R-MnO2 (001) surface | r²SCAN+U | ionization energy 7.43 eV
monoclinic CaB2O4 (010) surface [P2_1/c, no. 14] | r2SCAN | ionization energy 7.79 eV
RbNa2P [Fm-3m], (331) surface | r2SCAN | ionization energy 2.16 eV
HfO2 [P42/nmc], (102) surface | r2SCAN | ionization energy 7.21 eV
SrO2 [R-3], (01-12) surface | r2SCAN | ionization energy 3.88 eV
hexagonal MgTe (0001) surface [P6_3/mmc, no. 194] | r²SCAN+rVV10 | ionization energy 5.18 eV
cubic Be4Ge5As6Po (110) surface [F-43m, no. 216] | r2SCAN | ionization energy 4.91 eV
monoclinic BaIn2BiSb (210) surface [P2/m, no. 10] | r²SCAN+rVV10 | ionization energy 3.88 eV